near-interfacial V_Si center in a HfO$_{2}$-on-Si(001) stack, 0.3 Å into the Si from interface 2, the lower (001) face of Si against HfO2, at a site bonded to 2 O + 2 Si / HSE (remark: one site in one model; one charge is only metastable; includes a wider rearrangement of the stack; not converged with the cell's size; this method missed its lab check; includes rebonding) / E − E$_{v}$ of Si for the vertical -3 → -2 transition 0.94 eV / reorganization energy in the final charge state, q = -3 → -2 1.18 eV / ΔQ (-2/-3) 22.8 amu^½ Å